First-principles data

According to DFT-LDA, Cu2Au (space group Immm, no. 71) has an electronic density of states near the Fermi level (within about 0.2 eV) of 0.272 states/eV per atom and a mean magnitude of the group velocity on the Fermi surface of 10.05 10⁵ m/s.
According to GGA-PBEsol, Al2Co5 (space group R-3m, no. 166) has an atomic volume of 11 Å³ per atom.
According to r2SCAN meta-GGA, ZrAuCsF6 (space group C2, no. 5) has a heat of formation of -3.0 eV atom⁻¹.
According to HSE06 hybrid DFT, IrAgS2 (space group R-3m, no. 166) has a computed band-gap energy of 1.9 eV.
At the WC level, InZnIrZr (space group F-43m, no. 216) (-1% [110] uniaxial strain) shows an electronic density of states near the Fermi level (within about 0.2 eV) of 0.235 states/eV per atom and a mean magnitude of the group velocity on the Fermi surface of 2.694 10⁵ m/s.
At the r2SCAN meta-GGA level, CuRh2 (space group I4/mmm, no. 139) shows a crystallographic density Dx of 11.36 g cm⁻³, an average nearest-neighbour interatomic distance of 2.630 angstrom, a unit-cell parameter a of 2.683 angstrom, a lattice parameter c of 10.94 angstrom and a mean bond length between the Rh site and its 12 nearest neighbours of 2.649 angstrom.
According to SG4, SrBa (space group Cmmm, no. 65) has an atomic volume of 56 Å³ per atom.
According to HSE06 hybrid DFT, TiZnAg2S3Te (space group Cm, no. 8) has an atomic volume of 24 Å³ per atom.